Computed values

POF3* → PF3* + O* on Ru(0001) by RPBE//rev-vdW-DF2 (remark: not checked against measurements) -> reaction energy at infinite separation of the adsorbed species -1.19 eV
amorphous Si3N4, surface groups: 4.3 NH2/nm² + 4.3 NH/nm², reaction SiMe2Cl2 → SiC2H6Cl* + Cl* (SiMe2Cl2 = dichlorodimethylsilane), 1.16 nm² of surface per supercell by rev-vdW-DF2//r2SCAN+rVV10 (remark: not checked against measurements; its edge-sharing tetrahedra may be unusually reactive; one patch of a glass that a learned potential made; the slab has a lower form) -> ΔE, separated reactants → adsorbed products -0.79 eV
the reaction CHCHCHCHCH* → CHCHCHCCH* + H* on Cu(111) by rev-vdW-DF2 (remark: not checked against measurements) -> reaction energy at infinite separation of the adsorbed species 0.44 eV
bare C54 TiSi2(001) surface, reaction Ru(cymene)(chd) → C16H21Ru* + H* (by C-H scission; Ru(cymene)(chd) = (1,3-cyclohexadiene)(p-cymene)ruthenium), 1.57 nm² of surface per supercell by r2SCAN+rVV10 (remark: not checked against measurements; the slab has a lower form) -> ΔE, separated reactants → adsorbed products -3.31 eV
amorphous SiO2 with 4.1 OH per 100 Å² of surface, reaction OH* + iPrOH → OiPr* + H2O (iPrOH = isopropanol), 1.45 nm² of surface per supercell by r2SCAN+rVV10 (remark: not checked against measurements; one patch of a glass that a learned potential made; the gaseous product is hardly bound there; the slab has a lower form) -> ΔE, separated reactants → adsorbed products -0.19 eV
MoO(OH)Br2* + H* → MoOBr2* + H2O* on Mo(111) by r2SCAN+rVV10//rev-vdW-DF2 (remark: this method puts whole depositions too far uphill) -> reaction energy at infinite separation of the adsorbed species 0.96 eV
RhCl3* → RhCl2* + Cl* on Rh(111) by optB88-vdW//rev-vdW-DF2 (remark: this method puts whole depositions too far uphill) -> reaction energy at infinite separation of the adsorbed species -0.25 eV
slab of Si(110) whose top-layer atoms are each capped with one H, etch step (*Si)(*SiH)SiF2 → the surface without it + SiF2(g) (SiF2 leaving; once the site has reacted with 1 HF), simulation box with 1.25 nm² in-plane area by rev-vdW-DF2//r2SCAN+rVV10 (remark: not checked against measurements) -> reaction energy (to the adsorbed products, before desorption) 1.26 eV